First-principles data

Within WC, RuPtNi4Si6 in Pmm2 is found to have a ΔEf of -0.55 eV atom⁻¹.
Co7Ge in Fm-3m was studied in BEEF-vdW, where its ΔEf equals 0.01 eV atom⁻¹.
Within LDA, Y4NO3 in Pm-3m is found to have a ΔEf of -3.06 eV atom⁻¹.
Within r²SCAN, Sc8ZrN6 in R-3 is found to have a ΔEf of -1.76 eV atom⁻¹.
Within HSE, HfV2WO10 in P4 is found to have a ΔEf of -2.57 eV atom⁻¹.
HfMo2CrN4 in P3m1 was studied in MACE-MPA-0 (machine-learned potential), where its ΔEf equals -0.59 eV atom⁻¹.
Mn3Cr5 in Im-3m was studied in GGA-PBEsol, where its ΔEf equals 0.02 eV atom⁻¹.
InAlPSb in P3m1 was studied in GGA-PBEsol, where its ΔEf equals -0.18 eV atom⁻¹.
Within GGA-PBEsol, C2N2S3 in Pnma (remark: doubtful: it includes the strain energy of another functional's geometry) is found to have a ΔEf of 0.44 eV atom⁻¹.
ZrC12 in Fm-3m was studied in GGA-PBEsol, where its ΔEf equals 2.09 eV atom⁻¹.
chromium monosilicide (CrSi) in P212121 was studied in GGA-PBEsol, where its ΔEf equals -0.37 eV atom⁻¹. In experiments on CrSi (P213), the formation enthalpy is -60.41 kJ/mol, or -0.31306 eV/atom (298.15 K).
Within PET-OMAD-S (machine-learned potential), trilithium nitride (Li3N) in Cmcm is found to have a ΔEf of -0.43 eV atom⁻¹. In experiments on Li3N (P6/mmm), the formation enthalpy is -165 kJ/mol (298 K).
LiNbO3-type lithium metatantalate was studied in GGA-PBEsol, where its ΔEf equals -2.79 eV atom⁻¹. As measured, it has a formation enthalpy of -1419.2 kJ/mol (hexagonal, 298 K).
Within WC, LaMn2SiGeC in P4mm (remark: doubtful: it includes the strain energy of another functional's geometry) is found to have a ΔEf of -0.36 eV atom⁻¹.
Sc2CoGaGe in C2/m was studied in r²SCAN, where its ΔEf equals -0.68 eV atom⁻¹.
Fe3CoNi8 in Cmmm was studied in HSE, where its ΔEf equals -0.26 eV atom⁻¹.
Within OFR2, ZrRhGa in P-6m2 is found to have a ΔEf of -0.75 eV atom⁻¹.
Within r²SCAN, Ge2Si in P-62m is found to have a ΔEf of 0.60 eV atom⁻¹.
Within rSCAN, MgIn2Se2Te2 in C2 (remark: doubtful: it includes the strain energy of another functional's geometry) is found to have a ΔEf of -0.77 eV atom⁻¹.
Within GGA-PBEsol, CoRu7 in Fm-3m is found to have a ΔEf of 0.14 eV atom⁻¹.
Within r²SCAN, Mo3Pt4Co in Cmm2 is found to have a ΔEf of -0.11 eV atom⁻¹.
HfTa3Mo4 in P4/mmm was studied in BLYP (remark: doubtful: it includes the strain energy of another functional's geometry), where its ΔEf equals -0.12 eV atom⁻¹.
Ti3Mo2Al in P4/mmm was studied in r²SCAN, where its ΔEf equals -0.25 eV atom⁻¹.
Within LDA, RhLi7 in Fm-3m is found to have a ΔEf of -0.01 eV atom⁻¹.